Computed values

formula, case, method, remark, result
clean (100)-oriented MgO surface, "surface Mg atom (bonded to 5 O, and to F of the adsorbate; 2.2 Å below the adsorbate-free surface's top heavy atom) beside reacted F2 (split into 2 × F (on Mg)), coverage 0.71 per nm²", r2SCAN ΔSCF on r2SCAN+rVV10 geometries, "its lab check passed, but had no case like this; its calibration, in a metal, may not carry over; other products may be lower", "EB(Mg 2p3/2) (adsorbate-free surface E_vac = 0, calibrated to one experimental line) 53.27 eV"
hydroxyl-covered monoclinic HfO2(-111) with OH densities of 2.3 nm⁻² (terminal) and 2.3 nm⁻² (bridging), "Mg atom (bonded to 6 C, and to 2 O of the surface) of intact adsorbed MgCp2, coverage 0.76 per nm²", PBEsol ΔSCF on r2SCAN+rVV10 geometries, "its lab check passed, but had no case like this; partly dissociated, with a bond stretched by over 18%; its calibration, in a metal, may not carry over", "EB(Mg 2p3/2) (adsorbate-free surface E_vac = 0, calibrated to one experimental line) 55.17 eV"
"SiO2(101) (α-cristobalite, single SiOH: 4.9 nm⁻²)", "Mg atom (in C5H5Mg; bonded to 5 C, and to 2 O of the surface) of the adsorbed product of the step O-H* + MgCp2 → O-Mg(C5H5)* + CpH, coverage 0.61 per nm²", HSE06 ΔSCF on r2SCAN+rVV10 geometries, "its lab check passed, but had no case like this; its calibration, in a metal, may not carry over; the product may have lower forms", "EB(Mg 2p3/2) (adsorbate-free surface E_vac = 0, calibrated to one experimental line) 56.56 eV"
bare Ru(0001), "Mg atom (bonded to 2 C, and to 4 Ru of the surface) of intact adsorbed MgCp2, coverage 0.99 per nm²", PBEsol ΔSCF on r2SCAN+rVV10 geometries, "its lab check passed, but had no case like this; partly dissociated, with a bond stretched by over 18%; its calibration, in a metal, may not carry over", "Mg 2p3/2 BE (vs. EF, one-point calibration to experiment) 49.63 eV"
amorphous InGaZnO4 surface at a coverage of 6.9 OH per nm², "Mg atom (bonded to 5 O of the surface) of the adsorbed product of the step O-H* + O-Mg(C5H5)* → (O)2Mg* + CpH (earlier: MgCp2 binds at O-H and loses Cp as CpH), coverage 0.86 per nm²", HSE06 ΔSCF on r2SCAN+rVV10 geometries, "its lab check passed, but had no case like this; one small patch, and a learned potential made the glass; the surface is metastable, as it has a lower form; its calibration, in a metal, may not carry over; the product may have lower forms", "EB(Mg 2p3/2) (adsorbate-free surface E_vac = 0, calibrated to one experimental line) 55.33 eV"